{"compound": "S substituting for Ru at the Σ5 (310)[001] symmetric tilt grain boundary in CsCl-type RuAl", "system": "substituting on the most open Ru site, one solute atom per 0.84 nm²", "method": "DFT-r2SCAN", "remark": "not checked against measurements", "energy change on moving the solute from a substitutional site in bulk RuAl to the segregation site [eV]": -2.53}